Simulation summary

We ran r2SCAN on HSE06 geometries on Cu on In's site in bixbyite In2O3 (Ia-3) (charge +1, spin 3/2, on the In site with 6 O at a mean 2.18 Å, about C1 symmetry, nucleus: In with 6 O at 2.11 to 2.26 Å, 3.97 Å from the atom with the most spin) (remark: the ground state is unsure; the isotropic part lacks core polarization) and found that its indium-115 isotropic HFC constant is -51.8 MHz and its axial component of the ¹¹⁵In hyperfine tensor, (A∥ − a_iso)/2 is -0.95 MHz.

We ran PBEsol on HSE06 geometries on a hydrogen–fluorine defect pair (H_{i}–F_{i}) in IGZO (#10) (Ga and Zn ordered in rows, charge +1, spin 1/2, about C1 symmetry, nucleus: In with 6 O at 2.15 to 2.26 Å, 3.16 Å from the atom with the most spin) (remark: a lower, rearranged state exists; the isotropic part lacks core polarization) and found that its indium-115 isotropic HFC constant is -14.1 MHz and its axial component of the ¹¹⁵In hyperfine tensor, (A∥ − a_iso)/2 is -0.19 MHz.